Simulation summary

[r2SCAN] Cl substituting for Ni at the Σ11 (113)[1-10] symmetric tilt grain boundary in fluorite NiSi2, substituting on the most open Ni site, one solute atom per 0.72 nm² (remark: not checked against measurements; the solute relaxes over 1 Å off that site): energy change on moving the solute from a substitutional site in bulk NiSi2 to the segregation site = -1.90 eV